Calculated properties

[r²SCAN] tetragonal NbTi2C2N (I4mm): density of states N(E) averaged over approximately EF ± 0.2 eV = 0.342 states/eV per atom
[vdW-DF2] (001) tetragonal palladium telluride Pd4Te surface (P-42_1c), thickness t = 5.7 Å: density of states N(E) averaged over approximately EF ± 0.2 eV = 0.814 states/eV per atom
[LDA] CuZnOS (P3m1), (11-20) surface, 5.0 Å film: density of states N(E) averaged over approximately EF ± 0.2 eV = 0.796 states/eV per atom
[sX-LDA] AuCu3-type Tl3Y (Pm-3m): density of states N(E) averaged over approximately EF ± 0.2 eV = 0.419 states/eV per atom, ⟨vF⟩ = 7.815 10⁵ m/s
[SOGGA] (100) tetragonal Rh2LaSi2N surface (I4/mmm), thickness t = 8.0 Å: density of states N(E) averaged over approximately EF ± 0.2 eV = 0.467 states/eV per atom
[HSE06] NiCu4, (110) film, about 8 Å thick ({210} on the underlying cubic axes), with Ir for the outermost Cu: density of states N(E) averaged over approximately EF ± 0.2 eV = 0.337 states/eV per atom, spin polarization near the Fermi level = -15.86 %, maximum local spin moment = 0.955 Bohr magnetons
[MS-B86bl] (001) tetragonal calcium iridium silicide CaIr4Si2 surface (P4_2/mnm), thickness t = 9.6 Å: density of states N(E) averaged over approximately EF ± 0.2 eV = 0.752 states/eV per atom
[GGA-PBEsol] tetragonal Fe-Pt-Ni compound Fe3Pt2Ni5 (P4/mmm): density of states N(E) averaged over approximately EF ± 0.2 eV = 1.093 states/eV per atom, spin polarization near the Fermi level = -49.35 %, GH = 96.37 GPa, E_VRH = 253.3 GPa, C11 = 413.0 GPa, C12 = 106.4 GPa
[GGA-PBEsol] (001) orthorhombic rhodium germanide RhGe surface (Pnma), thickness t = 12.9 Å: density of states N(E) averaged over approximately EF ± 0.2 eV = 0.467 states/eV per atom
[HSE12s] (11-20) hexagonal AlNb4C2As surface (P-6m2), thickness t = 6.4 Å: density of states N(E) averaged over approximately EF ± 0.2 eV = 0.495 states/eV per atom
[r²SCAN] TaWCo4 (P-3m1), (10-10) surface, 8.1 Å film: density of states N(E) averaged over approximately EF ± 0.2 eV = 1.286 states/eV per atom
[GAM] (110) monoclinic Cr-Mn compound Cr5Mn surface (C2/m), thickness t = 10.6 Å: density of states N(E) averaged over approximately EF ± 0.2 eV = 1.127 states/eV per atom
[HSE06] (110) cubic Sc-Au-Cu-Ga compound ScAuCuGa surface (F-43m), thickness t = 11.2 Å: density of states N(E) averaged over approximately EF ± 0.2 eV = 0.348 states/eV per atom
[HSEsol] (110) tetragonal V-Pt compound V2Pt3 surface (I4/mmm), thickness t = 7.6 Å: density of states N(E) averaged over approximately EF ± 0.2 eV = 0.735 states/eV per atom
[AM05] (100) tetragonal Hf-Ni-Cu compound HfNi2Cu surface (I4/mmm), thickness t = 3.8 Å (remark: doubtful): density of states N(E) averaged over approximately EF ± 0.2 eV = 0.971 states/eV per atom
[r²SCAN] (100) orthorhombic Nb-Pt compound NbPt3 surface (Pmmn), thickness t = 4.6 Å: density of states N(E) averaged over approximately EF ± 0.2 eV = 0.870 states/eV per atom